Compound, Space group, System, Method, Remark, Result
Mg2InPN4, Pmn21, -, DFT-PBEsol, -, direction-averaged optical dielectric constant 5.061; zero-frequency electronic refractive index (directional average) 2.250
Li2FeBr4, Cmmm, "Ga on the Fe site, 1 in 4", DFT-PBEsol, -, calculated energy separation between the highest filled and lowest empty states 0.000 eV
InGaSe2Te2, P1, -, DFT-HSE06, -, calculated energy band gap 1.43 eV
LaAg2Al2, Cmme, "Li on the Ag site (4-fold site), 1 in 12", DFT-HSE06, -, substitution energy E_sub 0.43 eV
Zr3IrNi2Zn3, P-62m, -, DFT-r2SCAN, -, atomic volume 15.9 Å³ per atom
MgCdI4, P2/m, -, DFT (LDA), without LO-TO splitting, highest Γ-point phonon frequency 249 cm^-1
Y2C3N6, C2/m, "Ag on the Y site, 1 in 6", PET-OMat-S (machine-learned potential), -, substitution energy E_sub 8.62 eV
Ba2Cu3O5 (010) surface, Immm, 7.9 Å film, DFT-HSE06, -, work function φ 4.09 eV
BiInSe3 (010) surface, Pnma, 8.2 Å film, DFT-HSE06, -, CBM depth below vacuum 4.12 eV
Fr4TlBr5, I4, -, LAK, doubtful, directionally averaged hole effective mass (harmonic mean) 2.953 m_0
Sc3Cu2Ga3, Cmcm, -, DFT-HSE06, -, "near-Fermi-level density of states (DOS, window half-width ≈ 0.4 eV) 0.414 states/eV per atom"
CrAu3, I4/mmm, -, DFT-r2SCAN, -, "near-Fermi-level density of states (DOS, window half-width ≈ 0.4 eV) 0.278 states/eV per atom; largest local magnetic moment (spin contribution) 3.964 μB"
Ti4Co7Ge6, Im-3m, "Sb on the Co site (6-fold site), 1 in 14", TM, -, "near-Fermi-level density of states (DOS, window half-width ≈ 0.4 eV) 0.957 states/eV per atom; spin polarization P close to the Fermi level 9.82 %; total spin magnetic moment of the cell 5.958 μB; largest local magnetic moment (spin contribution) 0.406 μB"
TiRuIrSn, I-4m2, "neutral Ru-on-Sn antisite, 32-atom cell, from the pure elements", optB88-vdW, doubtful: it includes the strain energy of another functional's geometry, energy of formation 0.66 eV
Sc3Sb2S, P-3m1, "(11-20) surface, 5.9 Å film", DFT (LDA), -, "near-Fermi-level density of states (DOS, window half-width ≈ 0.2 eV) 0.531 states/eV per atom"
Hf4NbC2N3, Cm, "(010) surface, 6.8 Å film", PET-MAD-S 1.6 (machine-learned potential), -, γ_surf 1.64 J/m^2
Ta3NbMo2 (110) surface, P4/mmm, 4.5 Å film, SG4, doubtful: it includes the strain energy of another functional's geometry, γ_surf 2.88 J/m^2
Zr6N5, C2/m, -, DFT-r2SCAN, -, smallest interatomic separation 2.222 Å
Ir3Ge (101) surface, I4/mcm, 6.6 Å film, DFT-HSE06, doubtful: it includes the strain energy of another functional's geometry, γ_surf 2.22 J/m^2
Al5Ga3P4As4, Cm, -, DFT-PBEsol, -, enthalpy of formation -0.23 eV/atom
In4GaTe5 (010) surface, Immm, 6.1 Å film, DFT-PBEsol, -, work function φ 4.36 eV
YScPd2, P4/mmm, -, DFT-HSE06, -, "near-Fermi-level density of states (DOS, window half-width ≈ 0.2 eV) 0.441 states/eV per atom; average vF 8.280 10⁵ m/s"
SrCoGe2, R-3m, "neutral Sr-site vacancy, 32-atom cell, from the pure elements", DFT-r2SCAN, -, energy of formation 2.81 eV
Sb2AsSe2, C2/m, "sheet, 2 layers", r²SCAN+D3(BJ), -, energy of cleavage 0.54 J/m^2
Ti2NbRh3, P4/mmm, -, DFT-r2SCAN, -, length of lattice vector a 2.942 Å; c-axis lattice parameter 10.42 Å
Sc2As (001) surface, P4/nmm, 14.8 Å film, vdW-DF-cx, -, calculated energy band gap 0.00 eV
Cr5MnSi2, P-4m2, "neutral Si-site vacancy, 32-atom cell", DFT-PBEsol, -, "near-Fermi-level density of states (DOS, window half-width ≈ 0.4 eV) 0.771 states/eV per atom"
Sc5Sn3, P63/mcm, "neutral H interstitial, 32-atom cell", DFT-r2SCAN, -, greatest distance moved by any host atom 0.021 Å
Cs2NiBr5 (100) surface, I4mm, 7.5 Å film, vdW-DF-C09, -, CBM depth below vacuum 5.06 eV
LiMnIrO6 (11-20) surface, P312, 5.0 Å film, DFT-HSE06, -, total magnetic moment per atom 0.33 μB per atom
BaMgO2, P4/nmm, -, PBEsol+D3, -, effective mass of electrons 0.48 m_0
Mo2AsS2 (010) surface, P21/m, 9.5 Å film, DFT-PBEsol, -, γ_surf 1.42 J/m^2